Task: estimate the r²SCAN result for SrRu4P12 (Im-3).
Answer: EFG asymmetry parameter η at the P site 0.79

Task: estimate the r²SCAN result for Ag3PSe4 (P-43n).
Answer: theoretical density 5.82 g/cm³

Task: estimate the r²SCAN result for Ba8MgZn2 (C2/m).
Answer: calculated E_gap 0.00 eV

Task: estimate the r2SCAN+U shifted to the HSE06 gap result for Li3NiIn2O6 (C2/m).
Answer: n(0) 2.08, optical permittivity ε_opt 4.34, RI at 589 nm 2.26, Δn(λ → ∞) 0.171, birefringence value (Δn) at λ = 589 nm 0.139 and lowest photon energy with direct absorption coefficient α_dir ≥ 1 μm⁻¹ 2.21 eV

Q: What does r²SCAN give for La4CoAu (C2/c)?
A: The 5d-projected electron count per La site in the occupied bands is 2.3, the centroid of the occupied La 5d PDOS (EF = 0) is -1.45 eV, the 4f-projected electron count per La site in the occupied bands is 0.2, the centroid of the occupied La 4f PDOS (EF = 0) is -1.46 eV, the 3d-projected electron count per Co site in the occupied bands is 7.9 and the centroid of the occupied Co 3d PDOS (EF = 0) is -1.88 eV.

Task: estimate the r²SCAN result for YCr2C2 (Fddd).
Answer: unscreened Drude plasma frequency ħω_p 2.09 eV, minimum unscreened plasma energy over polarizations 1.77 eV, lowest volume plasmon energy Ep 9.92 eV, solar absorptance at zero transmittance 49 %, fraction of daylight transmitted by a 10-nm-thick film 31 % and hyperbolic window width 0.00 eV

Q: What does r2SCAN+U give for AcGaNpO6 (P312)?
A: The shortest Ga–O distance is 2.01 Å, the shortest Np–O distance is 2.07 Å and the shortest Ac–O distance is 2.53 Å.

Q: What does r²SCAN give for Gd2Cu2Tl (Cmmm)?
A: The Gd-site μ_spin magnitude (incl. SOC) is 7.15 Bohr magnetons and the total spin magnetic moment with spin-orbit coupling is 15.15 μB per formula unit.

Task: estimate the r2SCAN+rVV10 shifted to the HSE06 gap result for C12H14O6 (P21/c).
Answer: n(0) 1.74, optical permittivity ε_opt 3.04, RI at 589 nm 1.81, Δn(λ → ∞) 0.265, birefringence value (Δn) at λ = 589 nm 0.340 and Abbe number (νd) 11

Q: What does r2SCAN+rVV10 give for GaGeBr5 (Cc)?
A: The shortest Ga–Br distance is 2.30 Å and the shortest Ge–Br distance is 2.35 Å.

Task: estimate the r²SCAN result for Mg6CuGa2 (P-62m).
Answer: modulus of rigidity (G) 31.3 GPa, Young's modulus E 78.6 GPa, Poisson's ratio σ 0.26, theoretical density 3.39 g/cm³, modulus of hydrostatic compression 52.9 GPa and universal elastic anisotropy index 0.26

Task: estimate the r2SCAN shifted to the HSE06 gap result for Sc4O4Se3 (Amm2).
Answer: refractive index na at 589 nm 7.53, real part of the refractive index for E ∥ b at 589 nm 2.86 and RI at 589 nm (along c) 2.66

Q: What does r2SCAN+U give for Sr2TiWO6 (P-1)?
A: The modulus of rigidity (G) is 48.4 GPa, the Young's modulus E is 133 GPa, the Poisson's ratio σ is 0.38, the theoretical density is 6.73 g/cm³, the modulus of hydrostatic compression is 181 GPa and the universal elastic anisotropy index is 7.3.

Q: What does r²SCAN give for MgZrPt2Sb2 (I-42d)?
A: The EFG Vzz (Mg) is 0.048 ×10²¹ V/m², the EFG asymmetry parameter η at the Mg site is 0.00, the magnitude of e²qQ/h at the Mg site is 0.231 MHz, the highest Mg NQR frequency is 0.069 MHz, the EFG Vzz (Zr) is -0.14 ×10²¹ V/m² and the EFG asymmetry parameter η at the Zr site is 0.00.

Task: estimate the r2SCAN+rVV10 result for Ca6Sb2PS (P21/c).
Answer: Js 0.040 T and P(EF) 94 %

Task: estimate the r²SCAN result for Tm2Au2Sn (P42/mnm).
Answer: unscreened Drude plasma frequency ħω_p 3.28 eV, minimum unscreened plasma energy over polarizations 2.82 eV, lowest volume plasmon energy Ep 14.34 eV, solar absorptance at zero transmittance 37 %, fraction of daylight transmitted by a 10-nm-thick film 19 % and hyperbolic window width 0.00 eV

Task: estimate the r²SCAN result for Li2ZnRhF8 (Cmmm).
Answer: atomic volume 11.1 Å³/atom

Q: What does r²SCAN give for CdThV2O8 (I-4m2)?
A: The energy above the hull (EAH) is 0.0 meV per atom, the atomisation energy per atom is 6.07 eV atom⁻¹, the theoretical density is 5.68 g/cm³ and the ΔHf (incl. SOC) is -2.809 eV atom⁻¹.

Q: What does r2SCAN+rVV10 give for CaPb4Se5 (I4/mmm)?
A: The formation energy from the elements is -0.99 eV atom⁻¹.

Task: estimate the r²SCAN result for Hf2Si (Pnma).
Answer: bandgap calculated with spin–orbit coupling (SOC) 0.00 eV

Task: estimate the HSE result for Zr4N3S (P63/mmc).
Answer: calculated E_gap 0.00 eV

Task: estimate the r2SCAN+U result for Tl5Ce2F12 (C2/m).
Answer: 4f-projected electron count per Ce site in the occupied bands 0.9, centroid of the occupied Ce 4f PDOS (EF = 0) -1.62 eV, 2p-projected electron count per F site in the occupied bands 5.5 and centroid of the occupied F 2p PDOS (EF = 0) -4.30 eV

Task: estimate the r²SCAN result for Y6SnSe3S2 (C2/m).
Answer: C44 80.0 GPa, C55 39.6 GPa, C66 32.3 GPa, C15 21.1 GPa, C25 -10.6 GPa and C35 -10.1 GPa

Q: What does r²SCAN give for Ba2Rh3Ir2B4 (Fmmm)?
A: The C44 is 68.7 GPa, the C55 is 75.2 GPa and the C66 is 74.8 GPa.

Q: What does r²SCAN give for MgPt2Au (P4/mmm)?
A: The reflection dip wavelength λ_dip is 520 nm and the dip reflectance is 56 %.

Task: estimate the r2SCAN+rVV10 shifted to the HSE06 gap result for C6H11Cd2Cl5N2O3 (P-1).
Answer: lowest photon energy with direct absorption coefficient α_dir ≥ 1 μm⁻¹ 5.70 eV, calculated E_onset − Eg 0.13 eV, lowest photon energy with direct absorption coefficient α_dir ≥ 10 μm⁻¹ 5.81 eV, coefficient of direct absorption for 589 nm light 0.00 per μm and ideal solar conversion efficiency of a 0.5 micron thick PV cell without phonon-assisted absorption 0.0 %

Task: estimate the r²SCAN result for TiIr2 (Cmmm).
Answer: DOS at the Fermi level 0.56 per eV per atom

Task: estimate the r²SCAN result for Sr9Cu2Zn4O14 (C2/m).
Answer: average partial charge on strontium by Bader partitioning 1.56 e, average partial charge on copper by Bader partitioning 0.41 e, average partial charge on zinc by Bader partitioning 1.20 e and average partial charge on oxygen by Bader partitioning -1.41 e

Q: What does r2SCAN+U give for Ti7O13 (P-1)?
A: The CBM effective mass is 3.20 m_e.

Q: What does HSE give for CsVP2S7 (C2)?
A: The calculated E_gap is 2.46 eV.

Task: estimate the r²SCAN result for Sr2Ag7Al12 (P-6).
Answer: partial DOS of Sr 4d states at EF per eV and Sr atom 0.39, partial DOS of Ag 4d states at EF per eV and Ag atom 0.071 and partial DOS of Al 3p states at EF per eV and Al atom 0.33

Q: What does r2SCAN+rVV10 give for PtC10N2H10Cl4 (C2/m)?
A: The energy spacing of the two uppermost valence bands is 0.00 eV.